Computed values

boron in-diffusion at Ir(100) (B areal density 1.7 nm⁻², from the energetically preferred site in the top 2.15 Å to that 2.15–4.3 Å below the surface) was studied in RPBE on rescaled rev-vdW-DF2 geometries (remark: not checked against measurements; the real surface reconstructs, unlike this one; a host atom moved far off its site; the saddle leads to a state with a displaced host atom; not the effective barrier, as the route passes a lower minimum that would trap the atom), where its saddle-point energy relative to the initial site, ZPE not included equals 1.50 eV. Within PBEsol, the band of the bend of SiH bonded to two Cl and Si (2 modes per cell) at the reacting site after the step SiHCl3(g) → SiHCl2* + Cl* (at two neighbouring top atoms (bare Si and bare Si)) on otherwise H-passivated (111) surface of Si (1.2 nm² surface cell) (remark: the product may have lower forms) is found to have a harmonic vibrational frequency (intensity-weighted average) of 724 cm-1. A C atom (in C2H4; bonded to 2 H and C, and to Pt of the surface; one of 2 alike) of the adsorbed product of the step Et* → CH2=CH2* + H* (earlier: Et is adsorbed alone) on bare Pt(111) (coverage 0.94 per nm²) was studied in r2SCAN ΔSCF on r2SCAN+rVV10 geometries (remark: the program warned about the relaxation's electronic state; the product may have lower forms), where its C 1s core-level binding energy relative to EF (calibrated against one experimental peak) equals 283.30 eV. Within HISS, O on C's site next to a vacancy of C in C (space group Fd-3m) (net spin 0 μB at charge +2 and 1 μB at charge +1) (remark: may be a broken-symmetry spin state; such values missed their lab check) is found to have a 0 K emission peak width (FWHM) for capture of a CBM electron by the +2 charge state of 0.26 eV. polar orthorhombic (Pca21) HfO2 with Ca on 3.12% of the cation sites and Mo on 3.12% of the cation sites (stress-free, one quasi-random Hf30CaMoO64 cell) was studied in r2SCAN+rVV10, where its cell volume per cation equals 33.21 Å3 and its average polar anion displacement relative to the fluorite structure equals 0.284 Å. Within harmonic transition-state theory on optB88-vdW//rev-vdW-DF2, the decomposition of HCOOH* to COOH* + H* on the (10-15) surface of ruthenium precovered with ethylbenzene at 1.8 molecules per square nanometer (1.69 nm² cell, PhEt: ethylbenzene) (remark: the same calculation in rev-vdW-DF2 missed its lab check on clean surfaces' barriers; the saddle is mainly another motion than the bond's breaking) is found to have a log₁₀(k_−1/s⁻¹), reverse step, per site with θ = 1 for each reacting adsorbate, T = 300 °C of 5.5. A complex of substitutional hafnium on the zirconium site and substitutional fluorine on the oxygen site (HfZr–FO) in monoclinic O2Zr (space group P2_1/c, monoclinic) (charge 0, spin 1/2, on the O site with 3 Zr at a mean 2.09 Å, about C1 symmetry, nucleus: Zr with 7 O at 2.07 to 2.26 Å, 3.39 Å from the atom with the most spin) was studied in DD-PBE0 on HSE06 geometries (remark: not checked against measurements), where its ⁹¹Zr quadrupole coupling constant CQ equals -27.1 MHz. Within rev-vdW-DF2, the band of the scissor of NH2 bonded to Si (one mode per cell) at the reacting site before the step N-HfCl3* + N2H4 → N-HfCl2(NHNH2)* + HCl (earlier: HfCl4 binds at N-H and loses Cl as HCl) on β-Si3N4(0001) with 6.0 NH2 and 6.0 NH per nm² (1.5 nm² cell) (remark: not checked against measurements) is found to have an IR intensity per cell with the field normal to the surface of 20 km/mol. Within HSE06, Si on Ga's site with added H near the interface of Al2SiO5 on GaN(0001) (distance from interface 1 3.5 Å, within GaN, (0001) Ga-face in contact with Al2SiO5) (remark: one site in one model; the passivant doesn't stay bonded at the defect; not checked against measurements) is found to have an E_bind(H) referenced to H interstitial 5.1 Å deep in GaN, EF at valence-band maximum of GaN, positive for binding of -0.15 eV and a binding energy (bound if positive) versus interstitial H at a depth of 5.1 Å in GaN, Fermi energy at mid-gap of GaN of -0.15 eV. the attack of aqueous F⁻, accompanied by NH4⁺, that breaks the Si–Si bond of the Si cluster model SiH(SiH3)(OH)-SiH3 (microsolvated by 3 additional H2O, c(preassociated etchant) = 1 mol/L, competing associative path, not the lowest path found) was studied in ωB97M-V/C-PCM//B3LYP-D4 (remark: this method missed its lab check), where its ΔG‡(25 °C, largest rise from reactants or any earlier minimum) equals 62.7 kJ/mol. H-terminated Ge(100)-(2×1), one H per dimer atom, after substituting Br for 6.3 H per nm² (1.28 nm² supercell) was studied in HSE06//r2SCAN+rVV10 (remark: r2SCAN+rVV10 missed its lab check on level shifts), where its highest occupied state of the slab's upper half relative to the vacuum level equals -6.28 eV and its vacuum-referenced CBM projected on the upper half of the slab equals -4.58 eV. Within TASK, a V_O–2H complex near the Al2O3/As-terminated In0.5Ga0.5As(001) interface (in amorphous Al2O3, 1.0 Å from interface 1, where the upper (001) face of In0.5Ga0.5As, terminated by As, meets Al2O3) (remark: one site in one model; shallow levels aren't counted; includes a wider rearrangement of the stack) is found to have an equilibrium charge state with EF = E_VBM of In0.5Ga0.5As of 0.00 e and a favored charge state under n-type-limit conditions, EF = EC of In0.5Ga0.5As of -2 e. Within PBE0-D3(BJ) on r2SCAN+rVV10 geometries, one NO molecule in TiSi2O6 with an amorphous structure (energetically preferred site in one glass model, centered 2.49 Å from the nearest atom of the unperturbed network, closest approach N–Ti at 2.73 Å) (remark: not checked against measurements; a learned potential made the glass; bonds of the glass change; the search can miss sites where the gas takes an electron or reacts; counted from a lower form of the glass) is found to have a dissolution energy (referenced to the free gas, negative if favorable) of -0.23 eV. Within HSE06 ΔSCF on r2SCAN+rVV10 geometries, a surface Hf atom (bonded to 6 O, and to O of the adsorbate; 3.1 Å below the adsorbate-free surface's top heavy atom) beside reacted BuPO3H2 (split into C4H10O3P (on Hf) and H (on O)) on amorphous HfO2 with a surface OH density of 6.7 nm⁻² (adsorbate coverage of 0.42 per nm²) (remark: its lab check passed, but had no case like this; one small patch, and a learned potential made the glass; other products may be lower; less sure for a transition metal in a compound) is found to have a Hf 4f7/2 relative binding energy (substrate line set to zero) of 0.54 eV. trimethylsilyl chloride adsorbed on the bare (100) surface of NiO (coverage 0.73 × 10¹⁴ cm⁻², molecular state) was studied in RPBE-D3//r2SCAN+rVV10 (remark: not checked against measurements; no Hubbard U), where its adsorbate binding energy Eb (more negative = stronger binding) equals -0.69 eV. A Bi atom (bonded to 3 Cu of the surface) of reacted BiCl3 (split into Bi (on Cu) and 3 × Cl (on Cu)) on bare Cu(111) (coverage 1.14 per nm²) was studied in RPBE ΔSCF on r2SCAN+rVV10 geometries (remark: not checked against measurements; other products may be lower), where its XPS chemical shift of Bi 4f7/2 vs. Bi bonded to 3 Cl in BiCl3(g) (adsorbate-free surface work function added) equals -5.52 eV. Within RPBE//rev-vdW-DF2, dissociation of adsorbed NiCl into adsorbed Ni and Cl on Si-terminated NiSi2(111) precovered with 15.6 Ni per nm² (supercell area of 1.15 nm²) (remark: this method puts whole depositions too far uphill) is found to have an energy of reaction with all species adsorbed separately of 0.68 eV. interstitial H near the interfaces of Hf0.5Zr0.5O2 over SiO2 on Si(001) (1.3 Å into the amorphous SiO2 from interface 1, the upper (001) face of Si against SiO2, bonded to 1 Si at charge +1, bonded to 1 Si at charge -1, Fermi level at the VBM of Si, against H2 molecules) was studied in HISS (remark: one site in one model; its rebonding leaves an atom further out short of a bond; not checked against measurements), where its defect formation energy E_f for q = 0 equals 1.20 eV. Within PBEsol on rescaled r2SCAN geometries, interstitial O paired with Ru substituting for Cu in Al2Cu (space group I4/mcm, tetragonal) (θ phase, 96-atom host supercell) (remark: not checked against measurements) is found to have a maximum binding energy among the configurations examined (attraction positive) of 0.122 eV. Within PBE0-D3(BJ) on r2SCAN+rVV10 geometries, the reaction Ge-S + NH3 → Ge-NH2 + H-S of one molecule with one Ge-S bond in GeS2 with an amorphous structure (for one representative 2.23 Å Ge–S bond, attacked Ge coordinated by 4 S, leaving S by 2 Ge, Ge–S–Ge angle 109°) (remark: the same calculation in r2SCAN+rVV10 missed its lab check on reaction energies; a learned potential made the glass; other bonds change too) is found to have a reaction energy ΔE referenced to the isolated molecule and the bare glass, negative if favorable of 0.52 eV. The reaction Al* + F* + Hhfac(g) → Al(hfac)* + HF(g) at a top Al atom (originally bonded to 3 F and 3 O) on fluorine-passivated α-Al2O3(0001) with 10.2 fluorine atoms per nm² (with surface reconstruction, 1.37 nm² surface cell) was studied in RPBE//r2SCAN+rVV10 (remark: not checked against measurements; the surface has many rebuilt forms, and lower ones may exist), where its ligand uptake energy (negative = exothermic) equals 0.04 eV. SiH2I2* → SiHI2* + H* on Si-terminated C54-TiSi2(111) with 5.9 I/nm² preadsorbed (supercell area of 1.36 nm²) was studied in r2SCAN+rVV10//rev-vdW-DF2 (remark: the same calculation in rev-vdW-DF2 missed its lab check on clean surfaces' barriers; the layer has a lower arrangement that the search missed; the surface itself rearranges; only an estimate, as no saddle converged), where its activation energy from the adsorbed reactant equals 1.38 eV and its transition-state energy referenced to the vapor-phase reactant equals 0.88 eV. the reaction Ni(tmeda)Cl2* → Ni(tmeda)Cl* + Cl* on Ni/Si-terminated NiSi(111) precovered with 3.9 I per nm² (1.54 nm² cell, tmeda: tetramethylethylenediamine) was studied in optB88-vdW//rev-vdW-DF2 (remark: the same calculation in rev-vdW-DF2 missed its lab check on clean surfaces' barriers; any barrier to entering the layer is left out), where its transition-state energy referenced to the vapor-phase reactant equals -1.46 eV. Ga in place of one Ta atom 3.7 Å below the N-terminated ε-TaN(10-11) surface was studied in BEEF-vdW on rescaled rev-vdW-DF2 geometries (remark: the same calculation in rev-vdW-DF2 missed its lab check on pure metals), where its Ga-on-Ta defect formation energy E_f (chemical potentials: gas-phase GaH3 − 3/2 H2 for Ga, elemental solid for Ta) equals 2.86 eV.